First-principles data

compound & space group & case & functional & work function [eV] \\
\hline
tetragonal Pt1 Se2 Ta2 & I4/mmm & (001) face & r2SCAN+rVV10 & 4.9 \\